DFT results

ZnAlGe5P3 (Imm2)
functional: r²SCAN
net spin moment: 0.00 Bohr magnetons per atom